We ran r²SCAN+rVV10 on R3m InSe(0001) on R-3m MgAl2Se4(0001) and found that its work per unit area to separate the interface into two free surfaces is 0.248 J/m², its minimum interfacial distance is 3.86 angstrom and its interface dipole potential is 0.0277 eV.

We ran HSE06 + SOC on the junction between InP and Hg0.125Mg0.875S0.6875Te0.3125, coherently strained to (110)-oriented InP (remark: this method failed a lab check: barrier for electrons) and found that its conduction-band edge of Hg0.125Mg0.875S0.6875Te0.3125 above that of InP is 0.460 eV.